Computed values

formula; space group; method; average Ge nearest-neighbor distance [angstrom]
monoclinic Co3Mo3Ge2Si2; Pm; DFT-r2SCAN; 2.250